Calculated properties

1. Al₃Ca₂Si₄ in P2₁, neutral missing aluminum atom (v_Al) (7-fold site), 36-atom cell: r²SCAN+D4 D(E) averaged from about 0.4 eV below to about 0.4 eV above E_F 0.315 states/eV per atom
2. ordered ReSe₀.₅Te₁.₅ in P1̄, nanosheet, 1 layer: rev-vdW-DF2 (remark: doubtful: it includes the strain energy of another functional's geometry) heat of formation 0.02 eV atom⁻¹